## amorphous oxide of In and Ga in the atomic ratio 1:5, O atom (bonded to 2 In and 1 Ga; 3.34 Å from the defect) at an O vacancy holding one H (charge +1; as H on metal; the missing O was bonded to 1 In and 2 Ga; nearest metals Ga at 1.9 Å, Ga at 2.1 Å, In at 2.2 Å, Ga at 3.6 Å and Ga at 3.6 Å)
r2SCAN results
remark: not checked against measurements; a learned potential made the glass; without the cell's charged background, about 0.2 eV higher per unit of positive charge; with the core hole its sign may differ
initial-state O 1s core-level binding energy shift relative to the O average in the defect-free film: -0.06 eV
ΔE_B(O 1s, initial state) with respect to the same site in the defect-free cell: 0.35 eV

## In-Ga-Zn oxide (amorphous, 1:2:1 metal atomic ratio), O atom (bonded to 2 Ga and 1 Zn; 3.60 Å from the defect) at an O vacancy holding one H (charge -1; as H on metal; the missing O was bonded to 1 In, 1 Ga and 1 Zn; nearest metals Ga at 1.8 Å, Zn at 2.1 Å, In at 2.6 Å, Zn at 3.0 Å and Ga at 3.2 Å)
r2SCAN results
remark: not checked against measurements; a learned potential made the glass; it may ionize in a larger cell; metals trap two of the electrons, and in HSE06 such forms are almost never as stable as charge +1; without the cell's charged background, about 0.2 eV higher per unit of positive charge; with the core hole its sign may differ
initial-state O 1s core-level binding energy shift relative to the O average in the defect-free film: 0.16 eV
ΔE_B(O 1s, initial state) with respect to the same site in the defect-free cell: 0.01 eV

## amorphous oxide of Ga and Zn in the atomic ratio 1:2, O atom (neighbours Zn at 1.92 Å (which has 4 O), Zn at 1.93 Å (4 O), Zn at 2.02 Å (3 O), Zn at 2.06 Å (5 O); 3.53 Å from the defect) at an O vacancy (charge 0; the missing O was bonded to 1 Ga and 3 Zn; nearest metals Zn at 1.7 Å, Zn at 1.8 Å, Zn at 1.9 Å, Ga at 3.0 Å and Zn at 3.2 Å)
r2SCAN results
remark: not checked against measurements; a learned potential made the glass; includes a lasting rearrangement of the glass; with the core hole its sign may differ
initial-state O 1s core-level binding energy shift relative to the O average in the defect-free film: -0.46 eV
ΔE_B(O 1s, initial state) with respect to the same site in the defect-free cell: -0.47 eV

## In-Ga-Zn oxide (amorphous, 1:3:6 metal atomic ratio), O atom (bonded to 3 Ga; 3.09 Å from the defect) at an O vacancy holding one H (charge -1; as H on metal; the missing O was bonded to 1 Ga and 3 Zn; nearest metals Zn at 1.9 Å, Zn at 2.0 Å, Ga at 2.1 Å, Zn at 2.7 Å and Ga at 2.8 Å)
r2SCAN results
remark: not checked against measurements; a learned potential made the glass; metals trap two of the electrons, and in HSE06 such forms are almost never as stable as charge +1; without the cell's charged background, about 0.2 eV higher per unit of positive charge; with the core hole its sign may differ
initial-state O 1s core-level binding energy shift relative to the O average in the defect-free film: 0.30 eV
ΔE_B(O 1s, initial state) with respect to the same site in the defect-free cell: -0.21 eV

## amorphous Ga-Zn oxide (Ga:Zn = 1:1), O atom (bonded to 1 Ga and 2 Zn; 3.34 Å from the defect) (the lower in shift of 2 such) at an O vacancy (charge 0; the missing O was bonded to 1 Ga and 3 Zn; nearest metals Zn at 1.5 Å, Zn at 1.6 Å, Zn at 1.9 Å, Ga at 1.9 Å and Zn at 3.7 Å)
r2SCAN results
remark: not checked against measurements; a learned potential made the glass; with the core hole its sign may differ
initial-state O 1s core-level binding energy shift relative to the O average in the defect-free film: -0.42 eV
ΔE_B(O 1s, initial state) with respect to the same site in the defect-free cell: 0.07 eV

## amorphous Ga-Zn oxide (Ga:Zn = 5:1), O atom (bonded to 4 Ga; 3.04 Å from the defect) at an O vacancy holding one H (charge -1; as H on metal; the missing O was bonded to 2 Ga and 1 Zn; nearest metals Ga at 1.4 Å, Ga at 1.8 Å, Zn at 2.8 Å, Ga at 3.2 Å and Ga at 3.3 Å)
r2SCAN results
remark: not checked against measurements; a learned potential made the glass; metals trap two of the electrons; without the cell's charged background, about 0.2 eV higher per unit of positive charge; with the core hole its sign may differ
initial-state O 1s core-level binding energy shift relative to the O average in the defect-free film: 0.05 eV
ΔE_B(O 1s, initial state) with respect to the same site in the defect-free cell: -0.21 eV

## amorphous In-Ga oxide (In:Ga = 1:2), O atom (bonded to 3 Ga; 2.60 Å from the defect) at an O vacancy holding two H (charge +2; as one H on metal and a hydroxyl; the missing O was bonded to 2 In and 1 Ga; nearest metals Ga at 1.9 Å, In at 2.3 Å, In at 2.4 Å, In at 3.4 Å and Ga at 3.5 Å)
r2SCAN results
remark: not checked against measurements; a learned potential made the glass; includes a lasting rearrangement of the glass; without the cell's charged background, about 0.2 eV higher per unit of positive charge; with the core hole its sign may differ
initial-state O 1s core-level binding energy shift relative to the O average in the defect-free film: -0.17 eV
ΔE_B(O 1s, initial state) with respect to the same site in the defect-free cell: -0.28 eV

## In-Ga-Zn oxide (amorphous, 2:1:3 metal atomic ratio), O atom (bonded to 2 In and 2 Zn; 3.69 Å from the defect) at interstitial H (charge +1; as a hydroxyl; nearest metals Zn at 2.4 Å, Ga at 2.4 Å, In at 2.4 Å, Zn at 2.6 Å and In at 2.7 Å)
r2SCAN results
remark: not checked against measurements; a learned potential made the glass; includes a lasting rearrangement of the glass; without the cell's charged background, about 0.2 eV higher per unit of positive charge; with the core hole its sign may differ
initial-state O 1s core-level binding energy shift relative to the O average in the defect-free film: -0.39 eV
ΔE_B(O 1s, initial state) with respect to the same site in the defect-free cell: -0.14 eV

## amorphous oxide of Ga and Zn in the atomic ratio 1:5, O atom (bonded to 2 Ga and 2 Zn; 3.19 Å from the defect) at an O vacancy (charge 0; the missing O was bonded to 1 Ga and 2 Zn; nearest metals Ga at 1.5 Å, Zn at 1.5 Å, Zn at 2.2 Å, Zn at 3.2 Å and Zn at 3.6 Å)
r2SCAN results
remark: not checked against measurements; a learned potential made the glass; with the core hole its sign may differ
initial-state O 1s core-level binding energy shift relative to the O average in the defect-free film: 0.47 eV
ΔE_B(O 1s, initial state) with respect to the same site in the defect-free cell: -0.29 eV

## In-Ga-Zn oxide (amorphous, 2:3:1 metal atomic ratio), O atom (bonded to 1 In, 1 Ga and 2 Zn; 3.95 Å from the defect) at an O vacancy with one H 2.5 Å away (charge -1; as H on metal; the missing O was bonded to 2 Ga and 1 Zn; the metals nearest to the vacant site are Ga at 1.4 Å, Zn at 1.6 Å, Ga at 2.9 Å, Ga at 3.4 Å and Zn at 3.4 Å)
r2SCAN results
remark: not checked against measurements; a learned potential made the glass; metals trap two of the electrons, and in HSE06 such forms are almost never as stable as charge +1; without the cell's charged background, about 0.2 eV higher per unit of positive charge; with the core hole its sign may differ
initial-state O 1s core-level binding energy shift relative to the O average in the defect-free film: 0.58 eV
ΔE_B(O 1s, initial state) with respect to the same site in the defect-free cell: -0.02 eV

## amorphous oxide of In and Zn in the atomic ratio 5:1, O atom (of a hydroxyl; neighbours In at 2.24 Å (which has 6 O), In at 2.37 Å (6 O), In at 2.46 Å (6 O); H at 0.971 Å; 0.97 Å from the defect) at interstitial H (charge +1; as a hydroxyl; nearest metals In at 2.7 Å, Zn at 2.7 Å, In at 2.8 Å, In at 2.9 Å and In at 3.2 Å)
r2SCAN results
remark: not checked against measurements; a learned potential made the glass; includes a lasting rearrangement of the glass; without the cell's charged background, about 0.2 eV higher per unit of positive charge; with the core hole its sign may differ
initial-state O 1s core-level binding energy shift relative to the O average in the defect-free film: 0.80 eV
ΔE_B(O 1s, initial state) with respect to the same site in the defect-free cell: 0.55 eV

## In-Ga-Zn oxide (amorphous, 1:4:1 metal atomic ratio), O atom (bonded to 2 In and 2 Ga; 2.65 Å from the defect) at an O vacancy with one H 3.1 Å away (charge -1; as H on metal; the missing O was bonded to 3 Ga; the metals nearest to the vacant site are Ga at 1.6 Å, Ga at 2.3 Å, Ga at 2.6 Å, Ga at 3.0 Å and Zn at 3.2 Å)
r2SCAN results
remark: not checked against measurements; a learned potential made the glass; it may ionize in a larger cell; metals trap two of the electrons, and in HSE06 such forms are almost never as stable as charge +1; includes a lasting rearrangement of the glass; without the cell's charged background, about 0.2 eV higher per unit of positive charge; with the core hole its sign may differ
initial-state O 1s core-level binding energy shift relative to the O average in the defect-free film: 0.20 eV
ΔE_B(O 1s, initial state) with respect to the same site in the defect-free cell: -0.27 eV

## In-Ga-Zn oxide (amorphous, 2:1:2 metal atomic ratio), O atom (bonded to 2 Ga and 2 Zn; 2.98 Å from the defect) at an O vacancy holding one H (charge +1; as H on metal; the missing O was bonded to 2 In and 1 Zn; nearest metals In at 2.0 Å, Zn at 2.1 Å, In at 2.1 Å, Zn at 2.9 Å and Ga at 3.6 Å)
r2SCAN results
remark: not checked against measurements; a learned potential made the glass; without the cell's charged background, about 0.2 eV higher per unit of positive charge; with the core hole its sign may differ
initial-state O 1s core-level binding energy shift relative to the O average in the defect-free film: 0.62 eV
ΔE_B(O 1s, initial state) with respect to the same site in the defect-free cell: 0.15 eV

## melt-quenched amorphous InGaZnO4 (quench rate 3 K/ps), O atom (bonded to 3 In; 3.23 Å from the defect) at interstitial H (charge +1; as a hydroxyl; nearest metals Ga at 2.4 Å, Zn at 2.5 Å, In at 2.6 Å, In at 3.1 Å and Zn at 3.1 Å)
r2SCAN results
remark: not checked against measurements; a learned potential made the glass; without the cell's charged background, about 0.2 eV higher per unit of positive charge; with the core hole its sign may differ
initial-state O 1s core-level binding energy shift relative to the O average in the defect-free film: -0.30 eV
ΔE_B(O 1s, initial state) with respect to the same site in the defect-free cell: -0.01 eV

## amorphous oxide of In and Zn in the atomic ratio 1:2, O atom (bonded to 1 In and 3 Zn; 3.94 Å from the defect) at interstitial H (charge -1; as H on metal; nearest metals Zn at 1.7 Å, Zn at 2.0 Å, In at 2.0 Å, In at 2.8 Å and Zn at 3.3 Å)
r2SCAN results
remark: not checked against measurements; a learned potential made the glass; it may ionize in a larger cell; usually not the lowest form at this charge; without the cell's charged background, about 0.2 eV higher per unit of positive charge; with the core hole its sign may differ
initial-state O 1s core-level binding energy shift relative to the O average in the defect-free film: -0.39 eV
ΔE_B(O 1s, initial state) with respect to the same site in the defect-free cell: -0.12 eV

## amorphous oxide of Ga and Zn in the atomic ratio 2:1, O atom (bonded to 2 Ga and 1 Zn; 2.37 Å from the defect) at interstitial H (charge -1; as a hydroxyl; nearest metals Ga at 2.4 Å, Ga at 2.5 Å, Ga at 2.6 Å, Ga at 2.8 Å and Zn at 3.0 Å)
r2SCAN results
remark: not checked against measurements; a learned potential made the glass; metals trap two of the electrons; includes a lasting rearrangement of the glass; without the cell's charged background, about 0.2 eV higher per unit of positive charge; with the core hole its sign may differ
initial-state O 1s core-level binding energy shift relative to the O average in the defect-free film: -0.51 eV
ΔE_B(O 1s, initial state) with respect to the same site in the defect-free cell: -0.21 eV

## In-Ga-Zn oxide (amorphous, 10:1:1 metal atomic ratio), O atom (neighbours Zn at 1.86 Å (which has 3 O), In at 2.12 Å (4 O), In at 2.15 Å (6 O); 2.6 Å from the defect) at an O vacancy with one H 2.6 Å away (charge -1; as H on metal; the missing O was bonded to 3 In; the metals nearest to the vacant site are In at 1.9 Å, In at 2.2 Å, In at 2.3 Å, In at 2.9 Å and Zn at 3.2 Å)
r2SCAN results
remark: not checked against measurements; a learned potential made the glass; it may ionize in a larger cell; metals trap two of the electrons, and in HSE06 such forms are almost never as stable as charge +1; without the cell's charged background, about 0.2 eV higher per unit of positive charge; with the core hole its sign may differ
initial-state O 1s core-level binding energy shift relative to the O average in the defect-free film: -0.54 eV
ΔE_B(O 1s, initial state) with respect to the same site in the defect-free cell: -0.80 eV

## In-Ga-Zn oxide (amorphous, 3:1:1 metal atomic ratio), O atom (bonded to 3 In; to 4 In without the defect; 1.58 Å from the defect) at interstitial H (charge -1; as a hydroxyl; nearest metals In at 2.3 Å, Zn at 2.3 Å, Zn at 2.6 Å, In at 2.7 Å and In at 2.8 Å)
r2SCAN results
remark: not checked against measurements; a learned potential made the glass; it may ionize in a larger cell; metals trap two of the electrons, and in HSE06 such forms are almost never as stable as charge +1; without the cell's charged background, about 0.2 eV higher per unit of positive charge; with the core hole its sign may differ
initial-state O 1s core-level binding energy shift relative to the O average in the defect-free film: 0.01 eV
ΔE_B(O 1s, initial state) with respect to the same site in the defect-free cell: -0.35 eV

## amorphous In-Ga oxide (In:Ga = 1:1), O atom (bonded to 1 In and 2 Ga; 3.07 Å from the defect) at an O vacancy (charge +2; the missing O was bonded to 3 In and 1 Ga; nearest metals In at 2.0 Å, In at 2.1 Å, Ga at 2.3 Å, In at 2.5 Å and Ga at 3.3 Å)
r2SCAN results
remark: not checked against measurements; a learned potential made the glass; without the cell's charged background, about 0.2 eV higher per unit of positive charge; with the core hole its sign may differ
initial-state O 1s core-level binding energy shift relative to the O average in the defect-free film: -0.13 eV
ΔE_B(O 1s, initial state) with respect to the same site in the defect-free cell: 0.36 eV

## In-Ga-Zn oxide (amorphous, 5:1:6 metal atomic ratio), O atom (bonded to 2 In and 2 Ga; 3.62 Å from the defect) at an O vacancy holding one H (charge +1; as H on metal; the missing O was bonded to 3 In; nearest metals In at 2.1 Å, In at 2.3 Å, In at 2.5 Å, Zn at 3.4 Å and In at 3.5 Å)
r2SCAN results
remark: not checked against measurements; a learned potential made the glass; without the cell's charged background, about 0.2 eV higher per unit of positive charge; with the core hole its sign may differ
initial-state O 1s core-level binding energy shift relative to the O average in the defect-free film: 0.90 eV
ΔE_B(O 1s, initial state) with respect to the same site in the defect-free cell: -0.03 eV

## amorphous In-Ga oxide (In:Ga = 3:1), O atom (bonded to 3 In; 2.54 Å from the defect) at an O vacancy holding two H (charge +2; as one H on metal and a hydroxyl; the missing O was bonded to 3 In and 1 Ga; nearest metals Ga at 2.0 Å, In at 2.1 Å, In at 2.2 Å, In at 2.4 Å and In at 3.6 Å)
r2SCAN results
remark: not checked against measurements; a learned potential made the glass; without the cell's charged background, about 0.2 eV higher per unit of positive charge; with the core hole its sign may differ
initial-state O 1s core-level binding energy shift relative to the O average in the defect-free film: -0.06 eV
ΔE_B(O 1s, initial state) with respect to the same site in the defect-free cell: 0.40 eV

## amorphous oxide of In and Zn in the atomic ratio 2:1, O atom (bonded to 2 In and 2 Zn; 2.81 Å from the defect) at an O vacancy holding one H (charge -1; as H on metal; the missing O was bonded to 2 In and 2 Zn; nearest metals Zn at 2.1 Å, Zn at 2.2 Å, In at 2.5 Å, In at 2.5 Å and In at 3.2 Å)
r2SCAN results
remark: not checked against measurements; a learned potential made the glass; the structure isn't a minimum in HSE06; it may ionize in a larger cell; metals trap two of the electrons, and in HSE06 such forms are almost never as stable as charge +1; includes a lasting rearrangement of the glass; without the cell's charged background, about 0.2 eV higher per unit of positive charge; with the core hole its sign may differ
initial-state O 1s core-level binding energy shift relative to the O average in the defect-free film: -0.15 eV
ΔE_B(O 1s, initial state) with respect to the same site in the defect-free cell: -0.01 eV

## amorphous oxide of In and Zn in the atomic ratio 1:1, O atom (bonded to 2 In and 2 Zn; 3.18 Å from the defect) at an O vacancy holding one H (charge -1; as H on metal; the missing O was bonded to 1 In and 2 Zn; nearest metals Zn at 1.7 Å, In at 1.9 Å, Zn at 2.0 Å, Zn at 3.1 Å and Zn at 3.4 Å)
r2SCAN results
remark: not checked against measurements; a learned potential made the glass; it may ionize in a larger cell; metals trap two of the electrons, and in HSE06 such forms are almost never as stable as charge +1; without the cell's charged background, about 0.2 eV higher per unit of positive charge; with the core hole its sign may differ
initial-state O 1s core-level binding energy shift relative to the O average in the defect-free film: -0.10 eV
ΔE_B(O 1s, initial state) with respect to the same site in the defect-free cell: -0.02 eV

## amorphous oxide of In and Zn in the atomic ratio 1:5, O atom (bonded to 2 In and 2 Zn; 3.18 Å from the defect) at interstitial H (charge +1; as a hydroxyl; nearest metals Zn at 2.2 Å, Zn at 2.4 Å, Zn at 2.5 Å, Zn at 2.6 Å and Zn at 3.0 Å)
r2SCAN results
remark: not checked against measurements; a learned potential made the glass; includes a lasting rearrangement of the glass; without the cell's charged background, about 0.2 eV higher per unit of positive charge; with the core hole its sign may differ
initial-state O 1s core-level binding energy shift relative to the O average in the defect-free film: -0.15 eV
ΔE_B(O 1s, initial state) with respect to the same site in the defect-free cell: 0.21 eV

## amorphous In-Ga oxide (In:Ga = 2:1), O atom (bonded to 3 In and 1 Ga; 3.70 Å from the defect) at an O vacancy holding two H (charge +2; as one H on metal and a hydroxyl; the missing O was bonded to 1 In and 2 Ga; nearest metals Ga at 2.0 Å, Ga at 2.1 Å, In at 2.4 Å, In at 3.0 Å and Ga at 3.7 Å)
r2SCAN results
remark: not checked against measurements; a learned potential made the glass; without the cell's charged background, about 0.2 eV higher per unit of positive charge; with the core hole its sign may differ
initial-state O 1s core-level binding energy shift relative to the O average in the defect-free film: 0.32 eV
ΔE_B(O 1s, initial state) with respect to the same site in the defect-free cell: 0.25 eV

## In-Ga-Zn oxide (amorphous, 4:1:1 metal atomic ratio), O atom (bonded to 2 In and 2 Ga; 2.86 Å from the defect) at an O vacancy with one H 4.1 Å away (charge -1; as H on metal; the missing O was bonded to 3 In and 1 Ga; the metals nearest to the vacant site are In at 1.6 Å, In at 1.7 Å, In at 2.5 Å, In at 3.3 Å and In at 3.4 Å)
r2SCAN results
remark: not checked against measurements; a learned potential made the glass; it may ionize in a larger cell; metals trap two of the electrons, and in HSE06 such forms are almost never as stable as charge +1; without the cell's charged background, about 0.2 eV higher per unit of positive charge; with the core hole its sign may differ
initial-state O 1s core-level binding energy shift relative to the O average in the defect-free film: 0.23 eV
ΔE_B(O 1s, initial state) with respect to the same site in the defect-free cell: -0.11 eV

## glassy Ga2O3, O atom (bonded to 3 Ga; 3.27 Å from the defect) at interstitial H (charge -1; as a hydroxyl; nearest metals Ga at 2.5 Å, Ga at 2.5 Å, Ga at 2.7 Å, Ga at 3.2 Å and Ga at 3.2 Å)
r2SCAN results
remark: not checked against measurements; a learned potential made the glass; metals trap two of the electrons; without the cell's charged background, about 0.2 eV higher per unit of positive charge; with the core hole its sign may differ
initial-state O 1s core-level binding energy shift relative to the O average in the defect-free film: 0.68 eV
ΔE_B(O 1s, initial state) with respect to the same site in the defect-free cell: 0.07 eV

## In-Ga-Zn oxide (amorphous, 1:1:4 metal atomic ratio), O atom (bonded to 1 In, 1 Ga and 2 Zn; 2.93 Å from the defect) at an O vacancy holding one H (charge -1; as H on metal; the missing O was bonded to 1 In, 1 Ga and 2 Zn; nearest metals Ga at 1.9 Å, Zn at 2.1 Å, In at 2.4 Å, Zn at 2.6 Å and In at 3.3 Å)
r2SCAN results
remark: not checked against measurements; a learned potential made the glass; it may ionize in a larger cell; metals trap two of the electrons, and in HSE06 such forms are almost never as stable as charge +1; without the cell's charged background, about 0.2 eV higher per unit of positive charge; with the core hole its sign may differ
initial-state O 1s core-level binding energy shift relative to the O average in the defect-free film: 0.38 eV
ΔE_B(O 1s, initial state) with respect to the same site in the defect-free cell: 0.08 eV

## In-Ga-Zn oxide (amorphous, 3:2:1 metal atomic ratio), O atom (bonded to 2 In and 2 Ga; 3.93 Å from the defect) at an O vacancy holding one H (charge -1; as H on metal; the missing O was bonded to 3 In; nearest metals In at 1.9 Å, In at 2.0 Å, In at 2.4 Å, In at 3.0 Å and Ga at 3.5 Å)
r2SCAN results
remark: not checked against measurements; a learned potential made the glass; metals trap two of the electrons, and in HSE06 such forms are almost never as stable as charge +1; without the cell's charged background, about 0.2 eV higher per unit of positive charge; with the core hole its sign may differ
initial-state O 1s core-level binding energy shift relative to the O average in the defect-free film: 0.32 eV
ΔE_B(O 1s, initial state) with respect to the same site in the defect-free cell: 0.03 eV

## amorphous In2O3, O atom (bonded to 4 In; 3.61 Å from the defect) at an O vacancy (charge +2; the missing O was bonded to 4 In; nearest metals In at 2.3 Å, In at 2.5 Å, In at 2.5 Å, In at 2.7 Å and In at 3.7 Å)
r2SCAN results
remark: not checked against measurements; a learned potential made the glass; without the cell's charged background, about 0.2 eV higher per unit of positive charge; with the core hole its sign may differ
initial-state O 1s core-level binding energy shift relative to the O average in the defect-free film: 0.04 eV
ΔE_B(O 1s, initial state) with respect to the same site in the defect-free cell: -0.02 eV

## amorphous In-Ga-Zn oxide (In:Ga:Zn = 5:1:3), O atom (bonded to 2 In and 1 Zn; 2.82 Å from the defect) at an O vacancy (charge +2; the missing O was bonded to 2 In and 2 Zn; nearest metals Zn at 2.4 Å, In at 2.6 Å, Zn at 2.6 Å, In at 2.7 Å and In at 3.3 Å)
r2SCAN results
remark: not checked against measurements; a learned potential made the glass; includes a lasting rearrangement of the glass; without the cell's charged background, about 0.2 eV higher per unit of positive charge; with the core hole its sign may differ
initial-state O 1s core-level binding energy shift relative to the O average in the defect-free film: -0.35 eV
ΔE_B(O 1s, initial state) with respect to the same site in the defect-free cell: 0.03 eV